Computed values

We ran r2SCAN+rVV10 with PBEsol's Born charges and ε∞ on SrSnO3 with the perovskite structure ((001)-oriented film under +1% biaxial strain, Pnma phase, pseudocubic axes with a ≤ b, single domain, constant strain, T = 0 K) (remark: not checked against measurements) and found that its permittivity between fields of ±1 MV/cm (normal to the film) is 16.1, its polarization induced by 1 MV/cm (normal to the film) is 1.33 μC/cm² and its energy density stored at 1 MV/cm (normal to the film) is 0.68 J/cm³.

We ran RPBE//rev-vdW-DF2 on the reaction of adsorbed N,N'-dimethylacetamidinate with adsorbed N2H4 to give adsorbed N,N'-dimethylacetamidine and adsorbed NH2NH on Rh(111) (HMe-amd: N,N'-dimethylacetamidine, Me-amd: N,N'-dimethylacetamidinate) (remark: not checked against measurements) and found that its reaction energy (each species adsorbed separately) is 0.07 eV.

When a free-standing (111) slab, 1.2 nm thick, of Co (cobalt metal) (space group Fm-3m) (6-layer slab) is calculated with GGA-PBEsol, the relaxed interlayer spacing (layers 1 and 2 from the top) is 1.935 Å, the relaxed interlayer spacing (layers 2 and 3 from the top) is 2.044 Å and the relaxed interlayer spacing (layers 3 and 4 from the top) is 1.973 Å.

When gaseous Pt(OH)2 (name: dihydroxoplatinum) is calculated with ωB97M-V//ωB97X-D3(BJ) (remark: a ground state's spin is unsure; spin-contaminated), the O 2p share of the orbital emptied by vertical ionization is 56 %, the Pt 5d share of the orbital emptied by vertical ionization is 43 % and the root-mean-square radius of the orbital emptied by vertical ionization is 1.5 Å.

We ran GGA-PBEsol on TiO2:Al,H (rutile, 1 Al_Ti + 1 H_i in 8 f.u.) ((101) film strained to lattice-match SnO2, minimum-energy configuration among those sampled, P1 space group, ideal rutile coordinate system) (remark: the same calculation in PBEsol on the r2SCAN+rVV10 structure missed its lab check; for one orientation of the dopants) and found that its optical permittivity along a is 5.64, its optical permittivity along b is 5.56 and its optical permittivity along c is 7.06.

We ran ωB97X-D3(BJ) on gaseous Ag(allyl)⁻ (doublet, anion of: (allyl)silver) and found that its shortest Ag-C distance (center to ligand) is 2.225 Å and its longest Ag-C distance (center to ligand) is 3.942 Å.

When Pt diffusion via vacancies in NiAl (nickel monoaluminide) (space group Pm-3m) (replacing aluminum, with an aluminum-site vacancy as its partner) is calculated with optB86b-vdW on r2SCAN geometries (remark: the same calculation in r2SCAN missed its lab check; an upper bound), the activation energy of diffusion at a fixed vacancy concentration is 1.78 eV.

When the Σ3 (55-4)/(-1-18)[1-10] asymmetric tilt grain boundary in bcc Ta is calculated with GGA-PBEsol (remark: the same calculation in r2SCAN missed its lab check), the grain boundary energy is 0.736 J/m².